Crystal	Symmetry	Functional	Remark	Result	experiment
Os3Pt/Os(0001) at 400 °C and 100 Pa	-	VASP (RPBE)	-	minimum energy change for swapping with a second-layer atom 1.24 eV; forward barrier of the O + H step 1.43 eV; barrier for the reaction of OH with atomic hydrogen 0.99 eV; log10 t_clean (t_clean in seconds) 0.77	-
B2 YRh	Pm-3m	r²SCAN+rVV10	-	magnetic moment 0.00 Bohr magnetons per atom	-
(011)-oriented La3Rh2Cu2Zn4 surface	Immm	r²SCAN	-	non-dissociative CH4 adsorption energy with the r2SCAN functional -0.18 eV	-
NdPaN2Se	Pnnm	r²SCAN	-	atomic volume 19.1 Å^3/atom	-
GaSe:Cd ([Cd] = 10^17.23 cm⁻³, growth temperature 900 °C, anion share 1)	-	our DFT code (r²SCAN)	-	common logarithm of the number of holes per cubic centimeter 16.91; acceptor binding energy 0.124 eV; log₁₀ of the charge carried by compensating defects in e per cm³ 14.05; supersaturation (μ − μ_sat) -0.249 eV	-
CoNiSb	Cmcm	r²SCAN	-	maximum magnetic moment on an individual atom 1.56 μ_B; μ0M 0.00 T; unsigned degree of spin polarisation at EF 0.0 %; ferromagnetic stabilization energy relative to the lowest competing magnetic order -17 meV per magnetic atom	-
(001)-oriented Ir3P2 surface	P4/nmm	r²SCAN	-	specific surface energy 0.08 J m⁻²	-
CuGaCl4	C2221	the study of doping limits (r²SCAN, against HSE06's band edges)	-	n-type doping limit below the CBM 2.06 eV	-
CaTiCl6	R-3	rev-vdW-DF2	-	E_f -2.03 eV atom⁻¹	-
iridium ditelluride (IrTe2)	P-1	r²SCAN	-	mass per unit volume 9.75 g cm⁻³; ΔE vs. competing phases 35 meV/atom; cohesive energy of the solid 4.20 eV atom⁻¹; density of states at the Fermi level 0.24 per eV per atom	IrTe2 (P-3m1): density 10.3 g/cm³ (X-ray density)
NdPt2H2	P6/mmm	r²SCAN	-	E_f -0.70 eV atom⁻¹	-
SnS:Na ([Na] = 10^19.8 cm⁻³, growth temperature 495 °C, anion share 1)	-	VASP (PBEsol with hybrid band edges)	-	common logarithm of the number of holes per cubic centimeter 19.81; log₁₀ of the charge carried by compensating defects in e per cm³ 14.13; log10 of the solubility limit in cm⁻³ 20.22; supersaturation (μ − μ_sat) -0.159 eV	-
Li2Cu2SiS4	Pnma	HSE06	-	computed minimum direct band gap 3.60 eV	-
Th3O2N2Se	R-3m	HSE06	-	computed minimum direct band gap 3.15 eV	-
SiGe grown at 650 °C with 10% Ge and B doping of 10^19.55 cm⁻³	-	VASP (PBEsol)	-	common logarithm of the number of holes per cubic centimeter 19.55; acceptor binding energy 0.0244 eV; supersaturation (μ − μ_sat) 0.141 eV	-
ZnO, doped with 10^15 cm⁻³ Li, grown at 850 °C with anion share 0.9 and 10^0 bar of hydrogen, annealed at 850 °C	-	our DFT code (r²SCAN)	hydrogen from H2 or its compound with the anion, whichever gives it the lower chemical potential	Fermi energy at 300 K 0.294 eV; acceptor binding energy 0.234 eV	-